Formula  Symmetry  Functional  Result
Tl₃DyAs₂O₆  P3̄m1  r2SCAN meta-GGA  electron density of states mass 5.9 m_e; effective density of conduction states at 300 K 3.6e+20 per cm³; distance to the next conduction band 0.01 eV; hole mass 1.1 m_e; hole density of states mass 3.4 m_e; effective density of valence states at 300 K 1.6e+20 per cm³
Fr₂Mg₂Po₃  C2/m  r2SCAN+rVV10  electron density of states mass 0.16 m_e; effective density of conduction states at 300 K 1.6e+18 per cm³; distance to the next conduction band 1.21 eV; hole mass 1.2 m_e; hole density of states mass 2.0 m_e; effective density of valence states at 300 K 7.3e+19 per cm³
FeMo₆Se₈  P1  r2SCAN meta-GGA  electron density of states mass 6.2 m_e; effective density of conduction states at 300 K 3.9e+20 per cm³; distance to the next conduction band of its spin 0.16 eV; hole mass 2.3 m_e; hole density of states mass 3.3 m_e; effective density of valence states at 300 K 1.5e+20 per cm³
NaBiCu₂O₄  P4/nmm  r2SCAN meta-GGA  electron density of states mass 4.4 m_e; effective density of conduction states at 300 K 2.3e+20 per cm³; distance to the next conduction band of its spin 0.00 eV; hole mass 0.72 m_e; hole density of states mass 2.7 m_e; effective density of valence states at 300 K 1.1e+20 per cm³